Simulation summary

Within r2SCAN meta-GGA, bronze-phase titania is found to have a 3d-projected electron count per Ti site in the occupied bands of 1.9, a barycentre of the filled part of the Ti 3d band referenced to the valence band edge Ev of -2.97 eV, a 2p-projected electron count per O site in the occupied bands of 4.9 and a barycentre of the filled part of the O 2p band referenced to the valence band edge Ev of -2.17 eV.
Within r2SCAN meta-GGA, Ag1 La2 Ru1 [No. 38] is found to have a 4d-projected electron count per Ag site in the occupied bands of 9.7 and an Ag 4d-band center vs. EF (occupied states) of -5.27 eV.
Within r2SCAN meta-GGA, Au1 Cu2 [No. 139] is found to have a 3d-projected electron count per Cu site in the occupied bands of 9.8, a Cu 3d-band center vs. EF (occupied states) of -2.70 eV, a 5d-projected electron count per Au site in the occupied bands of 9.8 and an Au 5d-band center vs. EF (occupied states) of -4.86 eV.
Sr2PdAuAs2 [P-6m2] was studied in r2SCAN meta-GGA, where its 4p-projected electron count per As site in the occupied bands equals 4.3 and its As 4p-band center vs. EF (occupied states) equals -2.52 eV.
Bi3 Ca6 P1 [No. 12] was studied in r2SCAN+rVV10, where its 6s-projected electron count per Bi site in the occupied bands equals 1.8, its barycentre of the filled part of the Bi 6s band referenced to the valence band edge Ev equals -9.54 eV, its 6p-projected electron count per Bi site in the occupied bands equals 4.9, its barycentre of the filled part of the Bi 6p band referenced to the valence band edge Ev equals -0.90 eV, its 3p-projected electron count per P site in the occupied bands equals 5.0 and its barycentre of the filled part of the P 3p band referenced to the valence band edge Ev equals -1.76 eV.
Within r2SCAN meta-GGA, As2 Hf2 Ni1 [No. 194] is found to have a 5d-projected electron count per Hf site in the occupied bands of 3.2, a Hf 5d-band center vs. EF (occupied states) of -3.56 eV, a 3d-projected electron count per Ni site in the occupied bands of 8.9, a Ni 3d-band center vs. EF (occupied states) of -2.72 eV, a 4s-projected electron count per As site in the occupied bands of 1.5 and an As 4s-band center vs. EF (occupied states) of -12.81 eV.
Within r2SCAN meta-GGA, Ag1 Ba2 Ir1 Zn6 [No. 225] is found to have a 3d-projected electron count per Zn site in the occupied bands of 10 and a Zn 3d-band center vs. EF (occupied states) of -7.47 eV.
Ag1 As2 Zr6 [No. 189] was studied in r2SCAN meta-GGA, where its 4d-projected electron count per Zr site in the occupied bands equals 3.1, its Zr 4d-band center vs. EF (occupied states) equals -1.61 eV, its 4d-projected electron count per Ag site in the occupied bands equals 9.5, its Ag 4d-band center vs. EF (occupied states) equals -5.98 eV, its 4s-projected electron count per As site in the occupied bands equals 1.5 and its As 4s-band center vs. EF (occupied states) equals -11.61 eV.
C12H10Cu3N36O2 [P-1] was studied in r2SCAN+rVV10, where its 2p-projected electron count per N site in the occupied bands equals 3.4, its barycentre of the filled part of the N 2p band referenced to the valence band edge Ev equals -4.83 eV, its 1s-projected electron count per H site in the occupied bands equals 0.4 and its barycentre of the filled part of the H 1s band referenced to the valence band edge Ev equals -7.84 eV.
Within r2SCAN meta-GGA, In3 La4 Zn1 [No. 123] is found to have a 5d-projected electron count per La site in the occupied bands of 2.3, a La 5d-band center vs. EF (occupied states) of -1.60 eV, a 4f-projected electron count per La site in the occupied bands of 0.1, a La 4f-band center vs. EF (occupied states) of -0.90 eV, a 3d-projected electron count per Zn site in the occupied bands of 9.9 and a Zn 3d-band center vs. EF (occupied states) of -7.10 eV.
Within r2SCAN meta-GGA, Ca3 Pt8 Y1 [No. 160] is found to have a 4d-projected electron count per Y site in the occupied bands of 2.1, an Y 4d-band center vs. EF (occupied states) of -3.19 eV, a 5d-projected electron count per Pt site in the occupied bands of 9.1 and a Pt 5d-band center vs. EF (occupied states) of -3.45 eV.
Within r2SCAN+rVV10, Ag1 Cl4 F1 [No. 15] is found to have a 4d-projected electron count per Ag site in the occupied bands of 9.9, a barycentre of the filled part of the Ag 4d band referenced to the valence band edge Ev of -1.56 eV, a 3p-projected electron count per Cl site in the occupied bands of 4.9, a barycentre of the filled part of the Cl 3p band referenced to the valence band edge Ev of -3.30 eV, a 2p-projected electron count per F site in the occupied bands of 5.6 and a barycentre of the filled part of the F 2p band referenced to the valence band edge Ev of -3.44 eV.
Ba1 Bi2 In2 Sn1 [No. 26] was studied in r2SCAN+rVV10, where its 5p-projected electron count per Ba site in the occupied bands equals 6.0, its Ba 5p-band center vs. EF (occupied states) equals -14.35 eV, its 5s-projected electron count per In site in the occupied bands equals 1.6, its In 5s-band center vs. EF (occupied states) equals -4.67 eV, its 5p-projected electron count per In site in the occupied bands equals 1.6 and its 5s-projected electron count per Sn site in the occupied bands equals 1.7.
Within r2SCAN meta-GGA, Al3 Gd1 O8 Pb2 [No. 224] is found to have a 4f-projected electron count per Gd site in the occupied bands of 7.1, a barycentre of the filled part of the Gd 4f band referenced to the valence band edge Ev of -2.59 eV, a 3p-projected electron count per Al site in the occupied bands of 0.7, a barycentre of the filled part of the Al 3p band referenced to the valence band edge Ev of -3.30 eV, a 2p-projected electron count per O site in the occupied bands of 5.1 and a barycentre of the filled part of the O 2p band referenced to the valence band edge Ev of -2.14 eV.
Within r2SCAN meta-GGA, Al2 Pt9 W1 [No. 123] is found to have a 5d-projected electron count per W site in the occupied bands of 4.8, a W 5d-band center vs. EF (occupied states) of -4.23 eV, a 5d-projected electron count per Pt site in the occupied bands of 8.9, a Pt 5d-band center vs. EF (occupied states) of -3.97 eV, a 3p-projected electron count per Al site in the occupied bands of 2.1 and an Al 3p-band center vs. EF (occupied states) of -5.17 eV.
Within r2SCAN meta-GGA, Ag9 In2 Sn1 [No. 123] is found to have a 5s-projected electron count per Sn site in the occupied bands of 1.7, a Sn 5s-band center vs. EF (occupied states) of -7.40 eV, a 5p-projected electron count per Sn site in the occupied bands of 3.1 and a Sn 5p-band center vs. EF (occupied states) of -3.31 eV.